Q: What does r2SCAN give for the (1 1 0) surface of TiV₃ [Fm3̄m, #225]?
A: The specific surface energy is 2.20 J/m2.

Q: What does PBEsol, harmonic give for Hf₆CoSb₂ [P6̄2m, #189] (element: Co)?
A: The one-dimensional root mean square displacement of cobalt atoms at 298 K (PBEsol) is 0.079 Å.

Q: What does r2SCAN, from the Fermi surface give for Ba₂TaO₄ [I4/mmm, #139]?
A: The average plasma frequency ωp is 3.34 eV.

Task: estimate the r2SCAN result for the (01-18) surface of Mn2Pd4InSb [R-3m].
Answer: workfunction 4.46 eV

Task: estimate the r2SCAN result for Mn₂AlCr₃Se₈ [R3̄m, #166].
Answer: G-modulus 31 GPa and E-modulus 81 GPa

Task: estimate the r2SCAN result for the (112̄0) surface of Fe₆Co [R3̄m, #166].
Answer: workfunction 4.92 eV

Q: What does r2SCANh give for double perovskite barium indium niobate?
A: The cell volume per atom is 14.2 Å3/atom.

Q: What does r2SCAN give for ScZrPt₆ [P4/mmm, #123]?
A: The cell volume per atom is 16.0 Å3/atom.

Task: estimate the r2SCAN result for the (5 1 1̄) surface of Fe₈In₂Si [C2/m, #12].
Answer: workfunction 4.53 eV

As measured, Li2O (Fm-3m) has a Young's modulus of 140 GPa (ceramic).
Q: What does r2SCAN give for alpha-dilithium oxide?
A: The G-modulus is 76 GPa and the E-modulus is 177 GPa.

Task: estimate the DD-r2SCANH result for NdScI₃ [C2/m, #12] (remark: 4f levels left out).
Answer: DD-r2SCANH minimum direct gap minus fundamental gap 0.27 eV

Task: estimate the r2SCAN+U result for the (110) surface of DyFeO3 [Pm-3m] (remark: perhaps lowered by a distortion).
Answer: specific surface energy 0.60 J/m2

Q: What does derived from AMSET without the carriers' screening of phonons (r2SCAN's bands fitted to HSE06's, with spin-orbit coupling), and from the phonons' Boltzmann equation (r2SCAN) give for stannite Cu₂ZnSiTe₄?
A: The ZT_max (p-type, T = 600 K, κph scaled from 300 K) is 0.371.

Task: estimate the PBEsol result for KGe₃As₃ [Pnma, #62] (temperature: 300).
Answer: c-axis lattice thermal conductivity at 300 K (BTE, PBEsol) 0.32 W m-1 K-1

Q: What does vdW-DF-cx give for silver tetrathiotungstate [I4̄2m, #121]?
A: The cell volume per atom is 23.5 Å3/atom.

Task: estimate the r2SCAN+rVV10 result for the (1 1 0) surface of TiSnO₄ [Cmmm, #65].
Answer: specific surface energy 1.45 J/m2